Ir2NiCu5 [C2/m], in the Co2NiCu5 lattice
functional: DFT (PBEsol)
avg. NN distance rNN: 2.404 Å
average distance from the Ir site to its 14 nearest neighbors: 2.593 Å

CaAu2Sn7 [I4/mmm], +2.25% strain along the [001] axis, no transverse cell relaxation
functional: DFT (r2SCAN)
avg. NN distance rNN: 3.014 Å
shortest Sn–neighbor distance in the first coordination shell: 2.912 Å
maximum first-shell bond length around tin: 3.470 Å

GaAl2N2As [P3m1], (10-10) biaxial strain, ε∥ = +1.5%, ε⊥ = 0
functional: DFT (r2SCAN)
avg. NN distance rNN: 2.024 Å
shortest N–neighbor distance in the first coordination shell: 1.912 Å
maximum first-shell bond length around nitrogen: 2.023 Å

BaZnBiH [P3m1], in the SrZnBiH lattice
functional: DFT (PBEsol)
avg. NN distance rNN: 2.170 Å
average distance from the Ba site to its 3 nearest neighbors: 2.614 Å

YAuZn2Ge [I4mm], in the CaAuZn2Ge lattice
functional: DFT (PBEsol)
avg. NN distance rNN: 2.638 Å
average distance from the Y site to its 16 nearest neighbors: 3.316 Å

Si [C2/m], (010) biaxial strain, ε∥ = +3.6%, ε⊥ = 0
functional: hybrid DFT (HSE06)
avg. NN distance rNN: 2.389 Å
shortest Si–neighbor distance in the first coordination shell: 2.360 Å
maximum first-shell bond length around silicon: 2.502 Å

Lu5BiSe4 [Immm], in the Sc5BiSe4 lattice
functional: DFT (r2SCAN)
avg. NN distance rNN: 2.743 Å
average distance from the Lu site to its 6 nearest neighbors: 2.792 Å

Hf2VSe4Te2 [P3m1], in the Mo2VSe4Te2 lattice
functional: rev-vdW-DF2
avg. NN distance rNN: 2.641 Å
average distance from the Hf site to its 6 nearest neighbors: 2.626 Å

scheelite-type ScVO4 [I41/a], -2.4% strain along the [110] axis, no transverse cell relaxation
functional: hybrid DFT (HSE06)
avg. NN distance rNN: 1.784 Å
shortest O–neighbor distance in the first coordination shell: 1.702 Å
maximum first-shell bond length around oxygen: 1.720 Å

Cd3Al2Se6 [R3], on the lattice of Zn3Al2Se6
functional: hybrid DFT (HSE06)
avg. NN distance rNN: 2.414 Å
average distance from the Cd site to its 4 nearest neighbors: 2.567 Å

titanite-type CaGe2O5 [C2/c], (100) biaxial strain, ε∥ = +2.4%, ε⊥ = 0
functional: DFT (r2SCAN)
avg. NN distance rNN: 1.865 Å
shortest O–neighbor distance in the first coordination shell: 1.770 Å
maximum first-shell bond length around oxygen: 1.976 Å

MnGe4S5 [I4], in the MnGe4Se5 lattice
functional: DFT (PBEsol)
avg. NN distance rNN: 2.465 Å
average distance from the S site to its 6 nearest neighbors: 2.776 Å

Ta2O5 [Pnma], in the V2O5 lattice
functional: DFT (r2SCAN)
avg. NN distance rNN: 1.870 Å

Mg2Cd4Se2S3Te [Cm], +3.6% [100]/[010] shear strain
functional: hybrid DFT (HSE06)
avg. NN distance rNN: 2.546 Å
shortest Se–neighbor distance in the first coordination shell: 2.583 Å
maximum first-shell bond length around selenium: 2.674 Å

ordered ZrSe1.2Te0.8 [P-3m1], (0001) biaxial strain, ε∥ = +1%, ε⊥ = 0
functional: r2SCAN+rVV10
avg. NN distance rNN: 2.770 Å
shortest Se–neighbor distance in the first coordination shell: 2.686 Å
maximum first-shell bond length around selenium: 2.717 Å

Au2AgIn2Sn [R3m], (0001) biaxial strain, ε∥ = -3.6%, ε⊥ = 0
functional: DFT (r2SCAN)
avg. NN distance rNN: 2.725 Å
shortest Sn–neighbor distance in the first coordination shell: 2.730 Å
maximum first-shell bond length around tin: 3.294 Å

In2Al2NP3 [P3m1], on the lattice of Ga2Al2NP3
functional: DFT (r2SCAN)
avg. NN distance rNN: 2.228 Å

alpha-ruthenocene (C10H10Ru), +3% [100]/[001] shear strain
functional: HSE06+D3
avg. NN distance rNN: 1.131 Å
shortest Ru–neighbor distance in the first coordination shell: 2.168 Å
maximum first-shell bond length around ruthenium: 2.180 Å

ferroelectric LiTaO3 [R3c], +1.12% [0001]/[11-20] shear strain
functional: hybrid DFT (HSE06)
avg. NN distance rNN: 1.935 Å
shortest O–neighbor distance in the first coordination shell: 1.907 Å
maximum first-shell bond length around oxygen: 2.291 Å

LiAgScAlS4 [I-4], in the LiAgAlGaS4 lattice
functional: hybrid DFT (HSE06)
avg. NN distance rNN: 2.311 Å
average distance from the Sc site to its 4 nearest neighbors: 2.423 Å

Pt [Fm-3m], -3.6% uniaxial strain along [001], other dimensions held
functional: DFT (r2SCAN)
avg. NN distance rNN: 2.739 Å
shortest Pt–neighbor distance in the first coordination shell: 2.739 Å
maximum first-shell bond length around platinum: 2.789 Å

Cr3Ir13 [Amm2]
functional: DFT (r2SCAN)
avg. NN distance rNN: 2.661 Å
a-axis length: 7.663 Å
length of lattice vector b: 7.615 Å
unit cell dimension c: 7.652 Å
average distance from the Cr site to its 12 nearest neighbors: 2.699 Å

ordered Ge0.875Si0.125 [P-4m2], +2% strain along the [100] axis, no transverse cell relaxation
functional: DFT (r2SCAN)
avg. NN distance rNN: 2.447 Å
shortest Si–neighbor distance in the first coordination shell: 2.422 Å
maximum first-shell bond length around silicon: 2.441 Å

AlSb2Se [P-1], in the InSb2Se lattice
functional: DFT (PBEsol)
avg. NN distance rNN: 2.614 Å
average distance from the Al site to its 4 nearest neighbors: 2.560 Å

Ta6Mo [I4/mmm], -4.5% biaxial strain in the (110) plane, other dimensions held
functional: DFT (r2SCAN)
avg. NN distance rNN: 2.703 Å
shortest Mo–neighbor distance in the first coordination shell: 2.679 Å
maximum first-shell bond length around molybdenum: 2.765 Å

CaCoPd2Ga4 [R-3m], in the CaCoNi2Ga4 lattice
functional: DFT (PBEsol)
avg. NN distance rNN: 2.504 Å
average distance from the Pd site to its 10 nearest neighbors: 2.632 Å

hexagonal Gd2O3, (10-10) biaxial strain, ε∥ = +1.5%, ε⊥ = 0
functional: DFT (PBEsol)
avg. NN distance rNN: 2.314 Å
shortest O–neighbor distance in the first coordination shell: 2.245 Å
maximum first-shell bond length around oxygen: 2.624 Å

WO3 [P4/nmm], +4.5% [100]/[001] shear strain
functional: hybrid DFT (HSE06)
avg. NN distance rNN: 1.816 Å
shortest W–neighbor distance in the first coordination shell: 1.739 Å
maximum first-shell bond length around tungsten: 1.893 Å

Co5Ir [P4/mmm], (001) biaxial strain, ε∥ = -1.5%, ε⊥ = 0
functional: DFT (PBEsol)
avg. NN distance rNN: 2.432 Å
shortest Ir–neighbor distance in the first coordination shell: 2.511 Å
maximum first-shell bond length around iridium: 2.553 Å

ordered HgS0.25Se0.5Te0.25 [R3m], (10-10) biaxial strain, ε∥ = +1.5%, ε⊥ = 0
functional: DFT (r2SCAN)
avg. NN distance rNN: 2.682 Å
shortest Te–neighbor distance in the first coordination shell: 2.813 Å
maximum first-shell bond length around tellurium: 2.866 Å

ordered AgPdSb0.5As0.5 [P4mm], in the Rh2Pd2SbAs lattice
functional: DFT (r2SCAN)
avg. NN distance rNN: 2.549 Å
average distance from the Ag site to its 12 nearest neighbors: 2.786 Å

CuMn2O4 [Fd-3m], tetrahedral magnetic structure
functional: DFT (PBEsol)
avg. NN distance rNN: 1.935 Å